Computed values

Within SevenNet-0 (machine-learned potential), K3Ag3P2 [Pmmm, No. 47] (remark: without LO-TO splitting) is found to have a highest zone-center phonon frequency of 415 cm-1.
TiPtSi [Pnma] (-1.5% biaxial strain in the (001) plane) was studied in GGA-PBEsol (remark: without LO-TO splitting), where its highest zone-center phonon frequency equals 459 cm-1.
La2ScTi [Pmm2, No. 25] was studied in PET-OMat-S (machine-learned potential) (remark: without LO-TO splitting), where its highest zone-center phonon frequency equals 149 cm-1.
Within rigid-ion Morse (force field), SnSiO4 [Cmmm, No. 65] (remark: without LO-TO splitting) is found to have a highest zone-center phonon frequency of 939 cm-1.
SiGe7 [Pmm2, No. 25] (+1.5% shear strain between [100] and [010]) was studied in MACE-MPA-0 (machine-learned potential) (remark: without LO-TO splitting), where its highest zone-center phonon frequency equals 346 cm-1.
Within MACE-MPA-0 (machine-learned potential), SnSi7 [P-43m, No. 215] (+0.5% biaxial strain in the (001) plane) (remark: without LO-TO splitting) is found to have a highest zone-center phonon frequency of 417 cm-1.
Within SevenNet-0 (machine-learned potential), Ga2AsBi [P-4m2, No. 115] (remark: without LO-TO splitting) is found to have a highest zone-center phonon frequency of 192 cm-1.
Within PET-MAD-S 1.6+D3(BJ) (machine-learned potential), gamma-GaSe (remark: without LO-TO splitting) is found to have a highest zone-center phonon frequency of 305 cm-1. In the lab, it shows a highest zone-centre phonon of 307.4 cm⁻¹ (γ, single crystal, 298 K, A1 mode, Raman scattering).